Calculated properties

formula  symmetry  case  theory  remark  result
Sc2SbSe  R-3m  (10-10) surface plane, 10.2 Å film  DFT-HSE06  -  calculated band gap 0.00 eV
Pd2Co2Ni2SiGe2  Pm  -  SOGGA  -  magnetic moment 0.09 μB/atom
Ag3In  Pmmn  -  DFT-r2SCAN  -  density of states within about 0.2 eV of the Fermi level 0.298 states/eV per atom
BaAs2P  C2/m  -  DFT-r2SCAN  -  volume 27.2 Å³/atom
Ba4ZnAl  P4/mmm  neutral Al antisite on the Zn site, 24-atom cell  DFT-r2SCAN  -  mean outward shift of the defect site's first shell of neighbours 0.010 Å; largest shift of a host atom 0.010 Å
FeB-type zirconium monogermanide  -  Ge-site As, 1 in 16  DFT-PBEsol  -  density of states within about 0.4 eV of the Fermi level 0.327 states/eV per atom
Ba2ScO4  I4/mmm  -  AM05  doubtful: it includes the strain energy of another functional's geometry  formation energy -2.90 eV/atom
Ag6Zn6Sn  C2/m  neutral B interstitial, 26-atom cell  DFT-PBEsol  -  density of states within about 0.4 eV of the Fermi level 0.251 states/eV per atom